- NaRhO2 in R-3m, no. 166: DFT-PBEsol density 4.955 g/cm3, mean nearest-neighbour (NN) spacing 2.067 Å, lattice parameter a 3.167 Å, lattice parameter c 18.27 Å, average distance from the Na site to its 2 nearest neighbors 2.120 Å
- TaNbC in P-3m1, no. 164, m/n superlattice, m = 2, n = 2: DFT-PBEsol density 11.54 g/cm3, mean nearest-neighbour (NN) spacing 2.178 Å, lattice parameter a 3.103 Å, lattice parameter c 9.872 Å, average distance from Ta to its 3 nearest neighbors 2.175 Å, average distance from Nb to its 3 nearest neighbors 2.184 Å